Calculated properties

Compound & Symmetry & Case & Functional & V/N [A^3/atom] \\
\hline
tin platinum selenide Sn$_3$Pt$_2$Se$_{10}$ & P-3m1 & ε$_{biax}$ = -1% in the (0001) plane & r2SCAN+D3(BJ) & 23.9 \\